Formula  Symmetry  Theory  Calculated Eg [eV]
SnAg2MgTe4  Aem2  DFT (r2SCAN)  0.31